Calculations on an O atom (bonded to 1 In and 2 Ga; 2.80 Å from the defect) at an O vacancy (charge +2; the missing O was bonded to 1 In and 2 Ga; nearest metals Ga at 2.1 Å, Ga at 2.3 Å, Ga at 2.5 Å, In at 2.9 Å and Ga at 2.9 Å) in amorphous 1:4:1 indium-gallium-zinc oxide with r²SCAN (remark: not checked against measurements; a learned potential made the glass; without the cell's charged background, about 0.2 eV higher per unit of positive charge; with the core hole its sign may differ) yield an initial-state O 1s core-level shift (CLS) from the mean O binding energy in the defect-free film of 0.48 eV and an O 1s binding energy shift without final-state effects, relative to the same atom in the absence of the defect of 0.06 eV.

With ωB97X-D3(BJ), we obtain for gaseous SiF3(NH2)⁺ (doublet, cation of: aminotrifluorosilane) a central atom–ligand distance d(Si–F) of 1.547 Å, a Si-N internuclear distance of 1.850 Å, an angle subtended at Si by two F atoms of 115 degrees and a θ(F–Si–N) of 103 degrees.

With ωB97X-D3(BJ), we obtain for gaseous TiCl2(OH)2⁻ (doublet, anion of: dichlorodihydroxotitanium) a central atom–ligand distance d(Ti–Cl) of 2.355 Å, a central atom–ligand distance d(Ti–O) of 1.865 Å, an angle subtended at Ti by two Cl atoms of 105 degrees, a θ(Cl–Ti–O) of 108 degrees and an angle subtended at Ti by two O atoms of 118 degrees.

With r²SCAN, we obtain for interstitial F at the coincidence interface of Si-terminated CoSi2(111) with bcc Ta(110) (most stable site, one solute atom per 1.22 nm², matched at 5:8 surface cells, rotated by 24.7°, Ta strained by 0.5% and -1.5%) (remark: an idealized interface, with no sites tried inside the Ta) a shortest F–Ta interatomic distance involving the solute of 2.05 Å, a shortest F–Si interatomic distance involving the solute of 2.82 Å, a Bader charge on the F solute atom of -0.86 e and a Voronoi atomic volume of segregated F of 12.5 Å3.

With r²SCAN+rVV10, we obtain for the P21/c monoclinic phase of Hf0.5Zr0.5O2 with Bi dopants at 18.8% of cation sites and charge-neutralizing O vacancies at 4.69% of sites (unstressed, disorder represented by a single Hf13Zr13Bi6O61 quasirandom cell) a CN_eff(Bi) of 5.4, an average bond length of Bi of 2.277 Å, a CN_eff(Hf) of 6.4, an average bond length of Hf of 2.123 Å, a CN_eff(Zr) of 6.4 and an average bond length of Zr of 2.135 Å.

With rev-vdW-DF2, we obtain for CHC* → C2* + H* on Ru(0001) precovered with 7.9 CO/nm² (surface cell area 1.02 nm²) (remark: not checked against measurements) a reaction energy relative to isolated adsorbed species, without coadsorbate interactions of 0.72 eV.

With CCSD(T)//ωB97X-D3(BJ), we obtain for the gas-phase dissociative electron attachment e⁻ + Hdmap → CH2NMe2⁻ + CH3CHOH (parent molecule: 1-dimethylamino-2-propanol) (remark: not checked against measurements) a 0 K thermochemical threshold energy of 3.65 eV.

With ωB97X-D3(BJ), we obtain for gaseous BCl2I⁺ (doublet, cation of: dichloroiodoborane) a harmonic vibrational frequency of mode 1 of 6 (ascending order) of 76 cm-1, a harmonic vibrational frequency of mode 2 of 6 (ascending order) of 176 cm-1, a harmonic vibrational frequency of mode 3 of 6 (ascending order) of 364 cm-1, a harmonic vibrational frequency of mode 4 of 6 (ascending order) of 383 cm-1, a harmonic vibrational frequency of mode 5 of 6 (ascending order) of 755 cm-1 and a harmonic vibrational frequency of mode 6 of 6 (ascending order) of 1119 cm-1.

With PBE0-D3(BJ)//ωB97X-D3(BJ), we obtain for the gas-phase dissociative ionization e⁻ + YHEt2 → YEt2⁺ + H + 2 e⁻ (remark: not checked against measurements) a 0 K thermochemical threshold energy of 8.10 eV.

Calculations on gaseous La(NH2)3⁺ (doublet, cation of: triamidolanthanum) with ωB97X-D3(BJ) yield a length of the shortest bond between central La and ligand N of 2.216 Å, a longest La(center)–N(ligand) distance of 2.372 Å, a smallest N–La–N valence angle of 64 degrees and a maximum N–La–N valence angle of 105 degrees.

With CCSD(T)//ωB97X-D3(BJ), we obtain for the gas-phase dissociative electron attachment e⁻ + nPrNH2 → NH2CH2CH2 + CH3⁻ (parent molecule: propylamine) (remark: not checked against measurements) a 0 K thermochemical threshold energy of 3.72 eV.

With HSE, we obtain for a substitutional Re impurity at the Si site in low quartz (SiO2) (charge -1, spin 2, about C2 symmetry, nucleus: Re with 4 O at 1.95 to 1.98 Å, part of the defect and with the most spin) (remark: transition-metal guests' couplings missed their lab check; the ground state is unsure; the orbital term is left out, and may be large) a principal value of A(¹⁸⁷Re) closest to zero of 959 MHz, an intermediate-magnitude principal value of the ¹⁸⁷Re hyperfine tensor of 978 MHz, a largest-magnitude principal value of A(¹⁸⁷Re) of 983 MHz and a core-polarization part of the isotropic ¹⁸⁷Re hyperfine coupling of -1182 MHz.